When a (100)-oriented monoclinic Rh3Ir7 surface (space group C2/m) (13.5 Å film) is calculated with GGA-PBEsol, the density of states within about 0.2 eV of the Fermi level is 1.203 states/eV per atom. When the (11-20) surface of SrCaZn2Sn2 (space group P3m1) (7.0 Å film) is calculated with HSE, the density of states within about 0.2 eV of the Fermi level is 0.245 states/eV per atom. When monoclinic Ti2CoS4 (space group C2/m) is calculated with LDA, the density of states within about 0.2 eV of the Fermi level is 0.604 states/eV per atom. We ran LDA on a (100)-oriented tetragonal WCoSr2O6 surface (8.3 Å film) (remark: not the ground state) and found that its density of states within about 0.2 eV of the Fermi level is 0.465 states/eV per atom, its spin polarisation near the Fermi level is -99.77 % and its largest spin moment on one atom is 2.523 μB. We ran r2SCAN+SOC on monoclinic Ga2In2La3 (space group C2/m) and found that its density of states within about 0.2 eV of the Fermi level is 0.724 states/eV per atom. We ran vdW-DF3-opt2 on a (110)-oriented cubic NiRuY2 surface (space group Fm-3m) (9.5 Å film) (remark: doubtful) and found that its density of states within about 0.2 eV of the Fermi level is 0.791 states/eV per atom. When rhombohedral InZnPtBa (space group R3m) is calculated with HSE, the density of states within about 0.2 eV of the Fermi level is 0.365 states/eV per atom and the mean Fermi velocity is 5.988 10⁵ m/s. We ran r2SCAN+SOC on a (11-20)-oriented rhombohedral ordered HfAs0.5P0.5 surface (space group R3m) (5.5 Å film) and found that its density of states within about 0.2 eV of the Fermi level is 0.419 states/eV per atom. When the (110) surface of SrSc4Ni5 (space group P4/mmm) (4.5 Å film) is calculated with HSE, the density of states within about 0.2 eV of the Fermi level is 0.545 states/eV per atom. We ran WC on a (001)-oriented tetragonal TaHf4N4 surface (space group I4/m) (9.1 Å film) and found that its density of states within about 0.2 eV of the Fermi level is 0.324 states/eV per atom. We ran GGA-PBEsol on the (11-20) surface of Mo2Ru3Ni (space group P-6m2) (8.2 Å film) and found that its density of states within about 0.2 eV of the Fermi level is 1.162 states/eV per atom, its spin polarisation near the Fermi level is -6.95 % and its largest spin moment on one atom is 0.319 μB. When the (110) surface of Ba2GaSn6 (space group Fm-3m) (14.4 Å film) is calculated with optB88-vdW, the density of states within about 0.2 eV of the Fermi level is 0.413 states/eV per atom. We ran r²SCAN on a (001)-oriented tetragonal Al2Ti surface (space group I41/amd) (18.1 Å film) and found that its density of states within about 0.2 eV of the Fermi level is 0.408 states/eV per atom. When a (110)-oriented tetragonal ZnAg3Y4 surface (space group P4/mmm) (7.5 Å film) is calculated with r2SCAN+D3(BJ) (remark: doubtful), the density of states within about 0.2 eV of the Fermi level is 0.869 states/eV per atom. We ran HSE on the (110) surface of Ti8C2N3 (space group C2/m) (5.1 Å film) and found that its density of states within about 0.2 eV of the Fermi level is 0.522 states/eV per atom. When a (10-10)-oriented MgZn2-type Cd2Ca surface (15.4 Å film) is calculated with GGA-PBEsol, the density of states within about 0.2 eV of the Fermi level is 0.547 states/eV per atom. We ran r2SCAN+D3(BJ) on a (10-10)-oriented hexagonal AlIrTh surface (space group P-62m) (12.3 Å film) and found that its density of states within about 0.2 eV of the Fermi level is 0.675 states/eV per atom. When a (10-10)-oriented trigonal CuNi2Co2 surface (space group P-3m1) (4.3 Å film) is calculated with GGA-PBEsol, the density of states within about 0.2 eV of the Fermi level is 1.296 states/eV per atom, the spin polarisation near the Fermi level is -74.77 % and the largest spin moment on one atom is 1.920 μB. We ran GGA-PBEsol on a (11-20)-oriented hexagonal Ta3AsP2 surface (space group P-6m2) (9.9 Å film) and found that its density of states within about 0.2 eV of the Fermi level is 0.574 states/eV per atom. When a (100)-oriented tetragonal Ga2CuPtCa surface (space group I-4m2) (4.1 Å film) is calculated with GGA-PBEsol (remark: doubtful), the density of states within about 0.2 eV of the Fermi level is 0.503 states/eV per atom. We ran r²SCAN on a (311)-oriented cubic PtMn3 surface (space group Pm-3m) (5.4 Å film) and found that its density of states within about 0.2 eV of the Fermi level is 0.602 states/eV per atom, its spin polarisation near the Fermi level is -40.97 % and its largest spin moment on one atom is 4.396 μB. We ran r2SCAN+D3(BJ)+SOC on a (110)-oriented tetragonal CuTiHf surface (space group I4mm) (4.3 Å film) and found that its density of states within about 0.2 eV of the Fermi level is 1.528 states/eV per atom. We ran r²SCAN on a (11-20)-oriented rhombohedral Al2CuTi surface (space group R-3m) (5.6 Å film) and found that its density of states within about 0.2 eV of the Fermi level is 0.659 states/eV per atom. We ran HSE on tetragonal SnNiBaGe2 (space group I4mm) and found that its density of states within about 0.2 eV of the Fermi level is 0.324 states/eV per atom.